First-principles data

According to r2SCAN, Co4As3PS4 (Cm) has an energy of mixing from CoPS and CoAsS in the Pmn21 structure of 6.721 meV/atom.